Computed values

chlorine-terminated silicon (100) in the 2×1 reconstruction (one Cl at each end of every dimer), one impact of a neutral 25 eV Ar atom, incident along the normal, aimed at a point 0.1 Å from the middle of the widest gap between the top atoms, on a line that passes 1.90 Å from Si 1.2 Å below the top and 0.15 Å from Si 2.5 Å below the top, slab at 0 K, depths below the host's highest atom, negative above it
functional: r2SCAN molecular dynamics
remark: the slab is thin for this impact; one trajectory, not a mean
projectile depth after 1.2 fs: -4.61 angstrom
projectile depth after 7.1 fs: -3.96 angstrom
projectile depth after 13 fs: -3.31 angstrom
projectile depth after 19 fs: -2.66 angstrom
projectile depth after 25.1 fs: -2.01 angstrom
projectile depth after 31.2 fs: -1.36 angstrom

bare W(100), one impact of a neutral 15 eV He atom, incident along the normal, on a line that passes 1.63 Å from W at the top and 1.06 Å from W 1.5 Å below the top, slab at 0 K, depths below the host's highest atom, negative above it
functional: r2SCAN molecular dynamics
remark: one trajectory, not a mean
projectile depth after 116.9 fs: -3.27 angstrom

clean Pt(111) surface, one impact of a neutral 6.8 eV Xe atom, 45° off-normal incidence, aimed along a line 0.92 Å from one top-layer Pt atom and 1.05 Å from another, substrate temperature 0 K, depths relative to the highest substrate atom, negative above it
functional: r2SCAN molecular dynamics
remark: one trajectory, not a mean
projectile depth after 123.1 fs: -1.95 angstrom
projectile depth after 140.4 fs: -2.03 angstrom
projectile depth after 199.7 fs: -2.86 angstrom
projectile depth after 228.5 fs: -3.31 angstrom
projectile depth after 257.2 fs: -3.76 angstrom
projectile depth after 315.1 fs: -4.65 angstrom